Pt(111) with 3.7×10¹⁴ cm⁻² F adsorbed on the terrace, etch step *PtF2 + *F → PtF3(g) (the Pt is an adatom, and takes F from the terrace), cell area 1.07 nm² by r2SCAN+rVV10 (remark: its electronic state is in doubt) => ΔZPE‡ -0.02 eV
gas-phase dissociative electron attachment e⁻ + Se(NMe2)(OH) → Se(NMe2) + OH⁻ by r2SCAN-D4//ωB97X-D3(BJ) (remark: not checked against measurements) => thermodynamic threshold (T = 0 K) 0.85 eV
rock salt GaN with Ca on 12.5% of the cation sites and Hf on 12.5% of the cation sites, stress-free, one quasi-random Ga36Ca6Hf6N48 cell by r2SCAN+rVV10 (remark: not checked against measurements) => lattice parameter a 4.443 Å
gaseous COI2, name: diiodooxocarbon by ωB97X-D3(BJ) => harmonic vibrational frequency of mode 1 of 6 (ascending order) 123 cm-1, harmonic vibrational frequency of mode 2 of 6 (ascending order) 316 cm-1, harmonic vibrational frequency of mode 3 of 6 (ascending order) 370 cm-1, harmonic vibrational frequency of mode 4 of 6 (ascending order) 467 cm-1, harmonic vibrational frequency of mode 5 of 6 (ascending order) 723 cm-1, harmonic vibrational frequency of mode 6 of 6 (ascending order) 1896 cm-1
H-transfer step from adsorbed CH3CH2CH2CH2 to the W(110) surface, CH3CH2CH2CH2* → CH3CH2CH2CH* + H* by harmonic transition-state theory on rev-vdW-DF2 (remark: this method missed its lab check on barriers) => log10 of the forward rate constant in s⁻¹ at 200 °C 9.8, log10 of the forward rate constant in s⁻¹ at 300 °C 10.4, log10 of the forward rate constant in s⁻¹ at 400 °C 10.9, log10 of the reverse reaction rate per site in s⁻¹ at unit coverages and 300 °C 4.7
2×1-reconstructed Si(001) with unrebonded SB steps, otherwise H-terminated, reaction Si3H8(g) → Si2H5* + SiH3* (dissociative adsorption) at two neighbouring atoms of a step's edge (bare Si and bare Si), surface supercell of 4.73 nm² by HSE06-D3(BJ)//r2SCAN+rVV10 (remark: not checked against measurements) => E_ads before reaction (negative = bound) -0.76 eV, ΔE_rxn from the separated reactants to the product -2.81 eV
Si at the Rh(111)/TaN(0001) coincidence interface with Ta-terminated WC-type TaN, area per solute 1.00 nm², supercell with 16:13 surface cells, rotation angle 13.9°, in-plane strains in TaN of 1.5% and 1.5% by r2SCAN meta-GGA (remark: not checked against measurements; an idealized interface, with no sites tried inside the TaN; the host has moments that may be an artifact; the conductor would break within itself first) => surface segregation energy E_seg^surf relative to substitution in bulk Rh, solute on the TaN fracture surface (negative if bound) 0.55 eV
aqueous cleavage of the Si-N bond of Si(NHSiH3)2F-NHSiH3 (a cluster model of silicon nitride) by water (helped by NH4⁺), 3 added explicit waters, c(etchant) = 1 mol/L, along the associative path by LC-ωPBE-D3(BJ)/SMD//B3LYP-D4 (remark: this method missed its lab check) => G_rel of the 5th intermediate (adduct, T = 25 °C, referenced to separated reactants) 18.0 kJ mol⁻¹, ΔG(isolated reactants → Si–N cleavage TS4) at 25 °C 28.6 kJ mol⁻¹, G(product complex) − G(separated reactants) at 25 °C -10.7 kJ mol⁻¹
Te:HfO2 in the antipolar Pbca phase, 12.5 cation% Te, no applied stress, one SQS realization with cell contents Hf28Te4O64 by GGA-PBEsol (remark: not checked against measurements) => smallest pseudocubic lattice constant 5.030 Å, intermediate axis length of the pseudocubic unit cell 5.082 Å, longest cell edge in the pseudocubic setting 5.254 Å
reaction RuH2(PF3)4(g) + 1/2 O2(g) → Ru(s) + 4 PF3(g) + H2O(g) by ωB97M(2) with measured sublimation enthalpies (remark: the same calculation in ωB97M-V missed its lab check) => enthalpy of reaction at 298 K 0.11 eV
tetragonal (P42/nmc) phase of HfO2 with cation-site La on 3.12% of cation sites and anion-site F on 1.56% of anion sites, no applied stress, one SQS realization with cell contents Hf31LaO63F by r2SCAN+rVV10 (remark: not checked against measurements) => smallest pseudocubic lattice constant 5.080 Å, intermediate axis length of the pseudocubic unit cell 5.081 Å, longest cell edge in the pseudocubic setting 5.191 Å
gaseous GeMe3(OCH2CF3)⁺, doublet, cation of: trimethyl(2,2,2-trifluoroethoxy)germane by ωB97X-D3(BJ) => maximum Hirshfeld spin population on a single CH3 ligand 0.65, Hirshfeld spin population on the 2,2,2-trifluoroethoxo ligand 0.10
gaseous ZrCp2Me2, name: bis(cyclopentadienyl)dimethylzirconium by binary-encounter-Bethe (BEB) theory on Hartree-Fock orbitals with an ωB97M-V threshold (remark: not checked against measurements; Hartree-Fock's electronic state may differ from DFT's) => 70 eV total electron ionisation (EI) cross-section 31.8 Å², 100 eV total electron ionisation (EI) cross-section 30.8 Å², 200 eV total electron ionisation (EI) cross-section 24.3 Å², 500 eV total electron ionisation (EI) cross-section 14.2 Å², 1000 eV total electron ionisation (EI) cross-section 8.59 Å²
amorphous Al2O3/amorphous InGaZn4O7 heterostructure, Zn atom (bonded to 5 O at 1.95 to 2.21 Å; 5.3 Å into the amorphous InGaZn4O7 from the interface) in a stack by HSE06 hybrid DFT (remark: one small model of the interface) => IAO partial charge on Zn in the ground state 1.49 e
β-Si3N4(0001) with 6.0 F and 6.0 NH per nm², C atom (in C4H12HfO4; bonded to 3 H and O; C-O 1.45 Å) of reacted Hf(OMe)4 (turned into C4H12FHfO4 (with F from the slab, on Si)), coverage 0.67 per nm² by HSE06 ΔSCF on r2SCAN+rVV10 geometries (remark: not checked against measurements; other products may be lower) => C 1s binding energy shift relative to C bonded to 3 H and O in gas-phase Hf(OMe)4 -0.01 eV
gas-phase dissociation nOctSH⁺ → CH3CH2CH2CH2CH2CH2CH2CH2⁺ (rearranged) + SH, parent molecule: 1-octanethiol by ωB97M-V//ωB97X-D3(BJ) (remark: not checked against measurements) => dissociation energy (T = 0 K) 1.22 eV
gas-phase dissociative electron attachment e⁻ + SiH3(OtBu) → SiH3⁻ + OtBu by ωB97M-V//ωB97X-D3(BJ) (remark: not checked against measurements) => thermodynamic threshold (T = 0 K) 3.31 eV
bulk crystalline MnCl2 in R-3m, etch reaction MnCl2(s) + pyridine(g) → MnCl2(py)(g) (py = pyridine) by ωB97M-V//r2SCAN+rVV10 (remark: only r2SCAN+rVV10 has a lab check's verdict) => ΔE_overall per atom removed 1.16 eV
wurtzite aluminum nitride in P6_3mc, Zn-on-Al substitution, net magnetization 1 μB (q = 0), 0 μB (q = -1) by HSE06 + one-dimensional multiphonon theory (remark: from an extrapolated curve; near or past the s-wave limit, so it only shows fast capture; such values missed their lab check badly, and real capture can be far faster) => hole capture cross section by direct multiphonon emission at 300 K for the defect in charge state -1 5e-13 cm², hole capture cross section by direct multiphonon emission at 150 K for the defect in charge state -1 8.9e-13 cm², hole capture cross section by direct multiphonon emission at 450 K for the defect in charge state -1 3.8e-13 cm², hole capture coefficient C_p at 300 K by direct multiphonon capture, initial charge state -1 4.6e-06 cm³/s, E_a of the hole-capture cross-section σ_p(T) around 300 K (initial charge state q = -1) -0.02 eV
CH3NCCH2 adsorbed on Si-terminated MnP-type RhSi(011) (axes b < a < c) by rev-vdW-DF2 => smallest bond length between C of the adsorbate and Si of the surface 2.03 Å, smallest bond length between C of the adsorbate and Rh of the surface 2.06 Å, smallest bond length between N of the adsorbate and Si of the surface 1.82 Å, d_C–H of the adsorbed species 1.10 Å, d_C–C of the adsorbed species 1.46 Å, longest carbon-nitrogen bond length in the adsorbate 1.46 Å
bare monoclinic HfO2(-111), ligand transfer O* + CCl4 → O-CCl3* + Cl*, which hands Cl to a top Hf atom (originally bonded to 6 O), 1.31 nm² cell by HSE06-D3(BJ)//r2SCAN+rVV10 (remark: not checked against measurements; the ligand ends on another atom) => ΔE from the separated reactants to the product -3.34 eV
amorphous In-Ga-Zn oxide (In:Ga:Zn = 1:3:6), Zn atom (bonded to 4 O; 3.80 Å from the defect) at an O vacancy holding one H (charge +1; as H on metal; the missing O was bonded to 1 In and 2 Zn; nearest metals Zn at 1.9 Å, In at 2.1 Å, Zn at 2.4 Å, Zn at 3.0 Å and Zn at 3.0 Å) by HSE06 on r2SCAN geometries (remark: such values missed their lab check; a learned potential made the glass) => C_Q(⁶⁷Zn) 15.1 MHz
O-transfer step from adsorbed CCHCHC(O)CHC to the Rh(111) surface, CCHCHC(O)CHC* → CCHCHCCHC* + O* by RPBE//rev-vdW-DF2 (remark: not checked against measurements) => ΔE_r (each adsorbed species calculated separately) -0.30 eV
aqueous conversion of [Fe(NH3)5(H2O)]²⁺ (octahedral, quintet) to [Fe(NH3)5]²⁺ (trigonal bipyramidal, quintet), balanced with H2O(l) by r2SCAN-D4/SMD//B3LYP-D4 with no outer waters (remark: not checked against measurements) => standard Gibbs energy change (ΔG°, 25 °C) 6.1 kJ mol⁻¹